Simulation summary

* rubidium oxide (R-3m, No. 166), (10-11) surface plane, film thickness 10.9 Å: HSE06@PBE E_vac − E_CBM 1.33 eV